Crystal & Symmetry & Case & Functional & Remark & Result & measured \\
\hline
Ga$_{2}$AlP$_{3}$ & I$\bar{4}$m2, No. 119 & (001) in-plane biaxial strain of +1.5%, no out-of-plane cell relaxation & DFT (PBEsol) & - & minimum optical phonon frequency ω$_{min}$ at the Γ point (imaginary modes negative) 99.23 1/cm & - \\
Mg$_{2}$CdZnO$_{4}$ & Pm, No. 6 & +2% (001) biaxial strain & DFT (PBEsol) & - & minimum optical phonon frequency ω$_{min}$ at the Γ point (imaginary modes negative) 82.46 1/cm & - \\
MoReS4 & - & sheet & DFT (PBE) & - & minimum optical phonon frequency ω$_{min}$ at the Γ point (imaginary modes negative) 109.3 1/cm & - \\
Cu$_{2}$O & Pn$\bar{3}$m, No. 224 & +4.5% axial strain in the [110] direction & DFT (PBEsol) & - & minimum optical phonon frequency ω$_{min}$ at the Γ point (imaginary modes negative) 59.31 1/cm & - \\
GeSi$_{7}$ & P$\bar{4}$3m, No. 215 & -1% axial strain in the [111] direction & GFN1-xTB (tight binding) & - & minimum optical phonon frequency ω$_{min}$ at the Γ point (imaginary modes negative) 98.01 1/cm & - \\
Pd$_{2}$MnPt$_{3}$Ni$_{2}$ & Cmmm, No. 65 & - & PET-OMat-S (machine-learned potential) & - & minimum optical phonon frequency ω$_{min}$ at the Γ point (imaginary modes negative) 58.77 1/cm & - \\
SbNbS4 & P-6m2 & - & PBE+D3(BJ) & - & minimum optical phonon frequency ω$_{min}$ at the Γ point (imaginary modes negative) 24.66 1/cm & - \\
RuCoSi$_{4}$ & R$\bar{3}$m, No. 166 & - & MACE-MPA-0 (machine-learned potential) & doubtful: it relaxed to a cell whose proportions differ from the given one's by over 8% & minimum optical phonon frequency ω$_{min}$ at the Γ point (imaginary modes negative) 85.96 1/cm & - \\
InAlPAs & P3m1, No. 156 & -1.6% (0001) biaxial strain & revPBE+D3(BJ) & - & minimum optical phonon frequency ω$_{min}$ at the Γ point (imaginary modes negative) 61.16 1/cm & - \\
InScO$_{3}$ & R$\bar{3}$c, No. 167 & - & SevenNet-0 (machine-learned potential) & - & minimum optical phonon frequency ω$_{min}$ at the Γ point (imaginary modes negative) -138.7 1/cm & - \\
Fe$_{6}$PtPd & P4/mmm, No. 123 & - & PET-OMat-S (machine-learned potential) & - & minimum optical phonon frequency ω$_{min}$ at the Γ point (imaginary modes negative) 87.96 1/cm & - \\
SrHfO$_{3}$ & R3m, No. 160 & at 5 gigapascals & SevenNet-l3i5 (machine-learned potential) & doubtful & minimum optical phonon frequency ω$_{min}$ at the Γ point (imaginary modes negative) 35.01 1/cm & - \\
In$_{2}$AlAs$_{3}$ & P3m1, No. 156 & - & r2SCAN+rVV10 & - & minimum optical phonon frequency ω$_{min}$ at the Γ point (imaginary modes negative) 40.53 1/cm & - \\
LiAgH$_{2}$O$_{2}$ & Pma2, No. 28 & - & SevenNet-0 (machine-learned potential) & doubtful: it relaxed to a cell whose proportions differ from the given one's by over 8% & minimum optical phonon frequency ω$_{min}$ at the Γ point (imaginary modes negative) 43.99 1/cm & - \\
CdZn$_{3}$SeTe$_{3}$ & Pmm2, No. 25 & - & RPBE & - & minimum optical phonon frequency ω$_{min}$ at the Γ point (imaginary modes negative) 43.38 1/cm & - \\
Pb$_{2}$HfTiO$_{6}$ & P4/mmm, No. 123 & at 5 gigapascals & DFT (PBE) & - & minimum optical phonon frequency ω$_{min}$ at the Γ point (imaginary modes negative) -192.1 1/cm & - \\
CdZnSSe & P3m1, No. 156 & -2.4% (0001) biaxial strain & SevenNet-0 (machine-learned potential) & - & minimum optical phonon frequency ω$_{min}$ at the Γ point (imaginary modes negative) 49.07 1/cm & - \\
HgZnSSe & R3m, No. 160 & +3% (0001) biaxial strain & Stillinger-Weber (force field) & - & minimum optical phonon frequency ω$_{min}$ at the Γ point (imaginary modes negative) 74.44 1/cm & - \\
Zn2HgSeTe2 & P3m1 & - & DFT (PBEsol) & - & minimum optical phonon frequency ω$_{min}$ at the Γ point (imaginary modes negative) 24.70 1/cm & - \\
BaCa$_{2}$Sb$_{2}$ & P$\bar{3}$m1, No. 164 & - & DFT-LDA & - & minimum optical phonon frequency ω$_{min}$ at the Γ point (imaginary modes negative) 72.95 1/cm; mean clamped-ion dielectric constant 8.407 & - \\
FePI & Pmn2$_{1}$, No. 31 & - & MACE-MPA-0 (machine-learned potential) & doubtful: it relaxed to a cell whose proportions differ from the given one's by over 8% & minimum optical phonon frequency ω$_{min}$ at the Γ point (imaginary modes negative) 63.90 1/cm & - \\
Hg6S2Se3Te & P3m1 & - & MACE-MPA-0 (machine-learned potential) & - & minimum optical phonon frequency ω$_{min}$ at the Γ point (imaginary modes negative) 15.34 1/cm & - \\
CuAlTi$_{2}$O$_{6}$ & R3, No. 146 & - & r2SCAN meta-GGA & - & minimum optical phonon frequency ω$_{min}$ at the Γ point (imaginary modes negative) 84.90 1/cm & - \\
ferroelectric LiTaO$_{3}$ & R3c, No. 161 & - & DFT (PBEsol) & - & minimum optical phonon frequency ω$_{min}$ at the Γ point (imaginary modes negative) 141.0 1/cm; mean clamped-ion dielectric constant 5.189 & electronic permittivity = 4.75 (single crystal, at 500 nm, along c, square of index near 500 nm, not long-wavelength limit) \\
hcp Co & - & at 20 gigapascals & PET-OMat-S (machine-learned potential) & - & minimum optical phonon frequency ω$_{min}$ at the Γ point (imaginary modes negative) 231.0 1/cm & - \\
GaSe & I4/mcm, No. 140 & - & PET-OMAD-S (machine-learned potential) & - & minimum optical phonon frequency ω$_{min}$ at the Γ point (imaginary modes negative) -54.83 1/cm & - \\
ZnSnN$_{2}$ & P3m1, No. 156 & in the ZnGeN$_{2}$ lattice & PET-OMat-S (machine-learned potential) & - & minimum optical phonon frequency ω$_{min}$ at the Γ point (imaginary modes negative) 68.35 1/cm & - \\
Rb$_{3}$K$_{3}$Ag$_{2}$O$_{2}$ & P$\bar{4}$m2, No. 115 & - & SevenNet-0 (machine-learned potential) & - & minimum optical phonon frequency ω$_{min}$ at the Γ point (imaginary modes negative) 35.32 1/cm & - \\
BN & P$\bar{6}$m2, No. 187 & - & DFT-LDA & - & minimum optical phonon frequency ω$_{min}$ at the Γ point (imaginary modes negative) 54.04 1/cm & - \\
Ca$_{4}$PI$_{5}$ & I4/mmm, No. 139 & - & PET-OMAD-S+D3(BJ) (machine-learned potential) & - & minimum optical phonon frequency ω$_{min}$ at the Γ point (imaginary modes negative) 13.66 1/cm & - \\
SnO$_{2}$ & P4$_{2}$/nmc, No. 137 & at 2 gigapascals & PET-MAD-S 1.6 (machine-learned potential) & - & minimum optical phonon frequency ω$_{min}$ at the Γ point (imaginary modes negative) -73.21 1/cm & - \\
Zr$_{2}$GeSiO$_{8}$ & Cmm2, No. 35 & - & DFT (PBEsol) & - & minimum optical phonon frequency ω$_{min}$ at the Γ point (imaginary modes negative) -26.48 1/cm; mean clamped-ion dielectric constant 4.825; n$_{∞}$ (orientational average) 2.196 & - \\